Simulation summary

formula, system, method, remark, length of the shortest oxygen–hafnium bond [Å], longest O-Hf bond distance [Å]
fluorinated monoclinic HfO2(-111) surface (18.3 F/nm²), "surface O atom (bonded to 3 Hf; 3.2 Å below the adsorbate-free surface's top heavy atom) beside reacted InMe3 (split into C2H6In (on F) and CH3 (on Hf)), surface coverage 0.76 nm⁻²", r2SCAN+rVV10, "the surface is metastable, as it has a lower form; other products may be lower", 2.02, 2.10